Calculated properties

first transition state in the aqueous cleavage of the Si-Si bond of Si(SiH3)F2-SiH3 (a cluster model of silicon) by NH3, 3 further explicit waters, etchant at 1 mol/L, associative path; at this point: Si-N forms and Si-O forms / B3LYP-D4/C-PCM / interatomic distance r(Si-Si) for the bond to the departing group 2.366 angstrom / imaginary-mode frequency ν<sub>i</sub> (magnitude) 123 cm⁻¹
the reaction IrCl3* + Si(CH3)3* → IrCl2* + SiCl(CH3)3* on Ir(111) / r2SCAN+rVV10//rev-vdW-DF2 (remark: the same calculation in rev-vdW-DF2 missed its lab check) / activation energy E<sub>a</sub> (reference: reactants adsorbed separately) 1.63 eV
free-standing α-Al<sub>2</sub>O<sub>3</sub>(0001) thin film (corundum, R-3c, 5 cation layers), indices in the a, b, c = 4.8, 4.8, 13.0 Å setting, adsorbate-free / r2SCAN+rVV10 (remark: not checked against measurements) / interlayer separation Δz between cation planes 1 and 2 (plane 1 at the surface, two-face average) 1.714 angstrom / interlayer separation Δz between cation planes 2 and 3 (plane 1 at the surface, two-face average) 2.243 angstrom
single interstitial Ru atom in a-HfSiO<sub>4</sub>, charge state +2, E<sub>F</sub> at midgap, averaged over the lowest-energy site of each cell / r2SCAN (remark: not checked against measurements; a learned potential made the glass) / formation energy with μ_Ru = E(bulk Ru) 3.15 eV / insertion energy relative to an isolated Ru atom -3.13 eV
sinoite (Si<sub>2</sub>N<sub>2</sub>O), O<sub>N</sub>-V<sub>Si</sub> complex, charge 0, spin 1/2, about C1 symmetry, nucleus: O with 2 Si at 1.62 to 1.64 Å, 3.56 Å from the atom with the most spin / PBEsol on HSE06 geometries / a<sub>iso</sub>(¹⁷O) -19.1 MHz / anisotropic ¹⁷O hyperfine coupling constant b (A∥ = a + 2b) -3.36 MHz / ¹⁷O nuclear quadrupole coupling e²Qq/h -5.41 MHz / spin-up minus spin-down electron count in the atom's Voronoi cell 0.021 electrons
gaseous ZrI⁻, triplet, anion of: zirconium monoiodide / ωB97M-V//ωB97X-D3(BJ) (remark: the singlet is spin-contaminated, so the true gap is probably about twice this) / E<sub>el</sub>(S = 0) − E<sub>el</sub>(S = 1) 0.29 eV
the gas-phase dissociative ionization e⁻ + MnBr(CO)2 → Mn(CO)2⁺ + Br + 2 e⁻ / B2GP-PLYP-D3(BJ)//ωB97X-D3(BJ) (remark: not checked against measurements; spin-contaminated) / thermochemical threshold at 0 K 9.83 eV
BBB adsorbed on Si-terminated NbSi2(10-12) / r2SCAN+rVV10//rev-vdW-DF2 (remark: the same calculation in rev-vdW-DF2 missed its lab check; the surface itself rearranges) / formation energy relative to BH<sub>3</sub>(g) and H<sub>2</sub>(g) -2.67 eV
perovskite BaTiO3 with 1 Y for Ti and 1 Nb for Ti in 8 formula units, lowest arrangement found, stress-free, space group Cm / PBEsol (remark: not checked against measurements) / theoretical E<sub>g</sub> 2.1 eV
reaction Cu(acac)2(g) + 4 Al(C2H5)3(g) → CuAl2(s) + 2 Al(C2H5)2(acac)(g) + 8 C2H4(g) + 4 H2(g), acac: acetylacetonate / RPBE//rev-vdW-DF2 (remark: this method missed its lab check, putting depositions too far uphill) / ΔE<sub>elec</sub> of reaction 1.13 eV / free energy of reaction, ΔG<sub>r</sub>, at 200 °C and a partial pressure of 1 bar for each gas -5.20 eV / free energy of reaction, ΔG<sub>r</sub>, at 300 °C and a partial pressure of 1 bar for each gas -6.30 eV / free energy of reaction, ΔG<sub>r</sub>, at 400 °C and a partial pressure of 1 bar for each gas -7.39 eV
the reaction Zn(C2H5)* + H* → Zn* + C2H6* on Ni(111) / r2SCAN+rVV10//rev-vdW-DF2 (remark: the same calculation in rev-vdW-DF2 missed its lab check) / activation energy E<sub>a</sub> (reference: reactants adsorbed separately) 1.46 eV
the third intermediate in the aqueous cleavage of the Si-Ge bond of SiH2F-GeH3 (a cluster model of SiGe) by HF2⁻, 3 further explicit waters, etchant at 1 mol/L, associative path; at this point: with the bond broken and a new group on the center / B3LYP-D4/C-PCM / internuclear distance of the scissile Si–Ge bond to the leaving group 4.767 angstrom
(CH3)3CNH adsorbed on Al-terminated Al3Ta(110) / RPBE//rev-vdW-DF2 (remark: the same calculation in rev-vdW-DF2 missed its lab check) / formation energy referenced to gas-phase CH<sub>4</sub>, NH<sub>3</sub> and H<sub>2</sub> 2.79 eV
ZnInGaO<sub>4</sub> (R3m), point defect Sc<sub>In</sub>, ordered model, q = 0, orientational average / HSE06 (partly with r2SCAN force constants) + T-matrix and Boltzmann transport (remark: the same calculation in r2SCAN missed its lab check; the real, disordered material conducts heat much less well) / lattice thermal conductivity at room temperature for a defect concentration of 1 × 10¹⁷ cm⁻³ 25.4 W/(m K) / κ<sub>ph</sub> (T = 300 K, n<sub>def</sub> = 1 × 10¹⁸ cm⁻³) 25.4 W/(m K) / lattice thermal conductivity at room temperature for a defect concentration of 1 × 10¹⁹ cm⁻³ 25.2 W/(m K) / lattice thermal conductivity (LTC) with 1 × 10^20 defects/cm^3 at room temperature 24.1 W/(m K) / lattice thermal conductivity (LTC) with 1 × 10^21 defects/cm^3 at room temperature 18.6 W/(m K)
gaseous ZrF4(PH3), name: tetrafluoro(phosphine)zirconium / binary-encounter-Bethe (BEB) theory on Hartree-Fock orbitals with an ωB97M-V threshold (remark: not checked against measurements; Hartree-Fock's electronic state may differ from DFT's) / maximum total electron-impact ionization cross section 10.8 Å² / electron energy at the ionization cross section maximum 101 eV
a-Si<sub>3</sub>N<sub>4</sub> slab terminated by NH<sub>2</sub> (4.3 nm⁻²) and NH (4.3 nm⁻²), reaction [C4H8O]* + Mo(PhEt)2 → [C4H8O]Mo(PhEt)* + PhEt (Mo(PhEt)2 = bis(ethylbenzene)molybdenum) at a full inhibitor layer of butanal (bound by butanal → C4H8O*; 0.9 per nm²), lateral cell area 1.16 nm², under 10 Pa of gas / transition-state theory on r2SCAN+rVV10 (remark: not checked against measurements; crowded by its periodic images; from a constrained structure, not a true saddle; its edge-sharing tetrahedra may be unusually reactive; one patch of a glass that a learned potential made; the slab has a lower form; with estimated vibrations) / log10(r<sub>net</sub> / s⁻¹) per site at 150 °C, competing reactions neglected -17.1 / log10(r<sub>net</sub> / s⁻¹) per site at 250 °C, competing reactions neglected -14.4 / log10(r<sub>net</sub> / s⁻¹) per site at 350 °C, competing reactions neglected -12.6